Simulation summary

| crystal | space group | system | method | remark | result | observed |
|---|---|---|---|---|---|---|
| TaNbSSe3 | P3m1 | point defect Te_Se (site 2 of 6), 1 in every 18 substituted | vdW-DF-C09 | doubtful: it includes the strain energy of another functional's geometry | substitution energy 0.85 eV | - |
| InAlSb2 | P3m1 | point defect V_In× (site 1 of 3), relative to the pure elements, supercell of 36 atoms | DFT-PBE | doubtful: it includes the strain energy of another functional's geometry | formation energy 1.28 eV | - |
| Ti2GeSi3 (001) | P2/c | 6.4-Å-thick slab | DFT-PBEsol | - | mean distance to the nearest neighbour 2.542 Å; distance between the film's outermost nuclei 4.707 Å; shortest distance between two atoms 2.482 Å | - |
| dhcp Co (10-10) | P6_3/mmc | 4.3-Å-thick slab | MEAM (force field) | - | surface energy 1.97 J/m² | Co (Fm-3m): mean surface energy = 1.95 J/m² (solid at melting point) |
| InGaS2 | - | 2D sheet | DFT-HSE06 | doubtful | electron affinity 4.07 eV | - |
| diamond cubic Si | - | point defect Mn_Si, 1 in every 54 substituted | DFT-PBE | - | net spin moment of the cell 2.996 μB; largest spin moment on one atom 2.978 μB | - |
| In2BAs3 | P3m1 | point defect Ge_B, at a (0001) biaxial strain of +3% (ordered structure's axes), site fraction 1/4 | SevenNet-0 (machine-learned potential) | doubtful: the cells may differ in a second way, such as a distortion that only some of them made, so their differences needn't come from the stated change | substitution energy -2.78 eV | - |
| Sr2TiTaO6 | P4/mmm | - | revPBE | - | density of states within about 0.4 eV of the Fermi level 0.207 states/eV per atom | - |